Calculated properties

formula	space group	system	theory	E_strain [meV per atom]	average in-plane normal stress (+ tensile, − compressive) [GPa]
Fe₅Co₃B₄	Cm, #8	biaxially strained by -2.4% in the (010) plane	MACE-MPA-0 (machine-learned potential)	16.02	-12.51
PbBi₆Te₁₀	R3̄m, #166	biaxially strained by -1.5% in the (0001) plane	GFN1-xTB (tight binding)	1.871	-0.663